{"compound": "triclinic C₂₀H₂₄N₂O₆", "space_group": "No. 2", "method": "r2SCAN+SOC", "r2SCAN E_g w/ SOC [eV]": 2.21}
{"compound": "monoclinic C₃₀H₃₀O₆S₂", "space_group": "No. 5", "method": "r2SCAN+SOC", "r2SCAN E_g w/ SOC [eV]": 3.57}
{"compound": "trigonal CaCl₉Cs₃Mg₂", "space_group": "No. 164", "method": "r2SCAN+SOC", "r2SCAN E_g w/ SOC [eV]": 5.79}
{"compound": "Li6OCl4", "space_group": "R-3c", "method": "r2SCAN+SOC", "r2SCAN E_g w/ SOC [eV]": 4.97}
{"compound": "tetragonal Ba₃Si₂", "space_group": "No. 96", "method": "r2SCAN+SOC", "r2SCAN E_g w/ SOC [eV]": 0.54}
{"compound": "monoclinic H₂Mg₃Mo₂O₁₀", "space_group": "No. 14", "method": "r2SCAN+SOC", "r2SCAN E_g w/ SOC [eV]": 4.52}
{"compound": "SrAuScTe3", "space_group": "P21/m", "method": "r2SCAN+SOC", "r2SCAN E_g w/ SOC [eV]": 0.23}
{"compound": "monoclinic zirconium phosphate sulfate (Zr₂(PO₄)₂(SO₄))", "space_group": "No. 7", "method": "r2SCAN+SOC", "r2SCAN E_g w/ SOC [eV]": 5.03}
{"compound": "tetragonal Br₇Cs₂Hg₂Rb", "space_group": "No. 139", "method": "r2SCAN+SOC", "r2SCAN E_g w/ SOC [eV]": 0.24}
{"compound": "Rb3Tl3GeO8", "space_group": "R-3m", "method": "r2SCAN+SOC", "r2SCAN E_g w/ SOC [eV]": 1.21}
{"compound": "monoclinic Cd₂MgO₆Te", "space_group": "No. 14", "method": "r2SCAN+SOC", "r2SCAN E_g w/ SOC [eV]": 2.33}
{"compound": "BS2F3", "space_group": "C2/c", "method": "r2SCAN+SOC", "r2SCAN E_g w/ SOC [eV]": 2.56}
{"compound": "phase Pi Al₃H₃O₁₀Si₂", "method": "r2SCAN+SOC", "r2SCAN E_g w/ SOC [eV]": 6.53}
{"compound": "monoclinic Rb₂Te₃Zr", "space_group": "No. 14", "method": "r2SCAN+SOC", "r2SCAN E_g w/ SOC [eV]": 0.44}
{"compound": "PbFCl-type barium hydride bromide", "method": "r2SCAN+SOC", "r2SCAN E_g w/ SOC [eV]": 3.47}
{"compound": "RbAg2Cl3", "space_group": "Immm", "method": "r2SCAN+SOC", "r2SCAN E_g w/ SOC [eV]": 1.85}